Computed values

When the He interstitial in Ta₅P₄ (No. 87) is calculated with DFT-r2SCAN, the change in total magnetic moment of the cell on adding one He atom is 0.00 Bohr magnetons.
We ran DFT-r2SCAN on the He interstitial in Ta₆C₅ (No. 12) and found that its change in total magnetic moment of the cell on adding one He atom is 0.00 Bohr magnetons.
When the He interstitial in η-Zr₄Ru₂N is calculated with DFT-r2SCAN, the change in total magnetic moment of the cell on adding one He atom is 0.00 Bohr magnetons.
When interstitial He in NaAlSiO4 (I-4) is calculated with DFT-r2SCAN, the change in total magnetic moment of the cell on adding one He atom is 0.00 Bohr magnetons.
We ran DFT-r2SCAN on interstitial He in ZrCuSiAs (P4/nmm) and found that its change in total magnetic moment of the cell on adding one He atom is 0.00 Bohr magnetons.
When the He interstitial in 2H-YCuO₂ (No. 194) is calculated with DFT-r2SCAN, the change in total magnetic moment of the cell on adding one He atom is 0.00 Bohr magnetons.
When the He interstitial in Ca₃N₄ (No. 2) is calculated with DFT-r2SCAN, the change in total magnetic moment of the cell on adding one He atom is 0.00 Bohr magnetons.
We ran DFT-r2SCAN on the He interstitial in Zr₂AlN (No. 194) and found that its change in total magnetic moment of the cell on adding one He atom is 0.00 Bohr magnetons.